DFT results

CoFeGa (I4mm), neutral Fe monovacancy (V_Fe), 27-atom cell, from the pure elements by DFT (r2SCAN) (remark: doubtful) => E_form 0.95 eV
Ag2S2Sr (I4_1/amd), neutral Ag monovacancy (V_Ag), 30-atom cell, from the pure elements by r2SCAN+D3(BJ) => E_form 1.22 eV
CdZn4SeTe4 (R3m), (11-20) surface, 6.4 Å film by DFT (r2SCAN) => surface energy γ 0.30 J/m^2
BaIrRhSn2 (P4/nmm), Ag replacing Rh (Ag_Rh), 25% Ag by DFT (PBEsol) => density of states within about 0.4 eV of the Fermi energy 0.673 states/eV per atom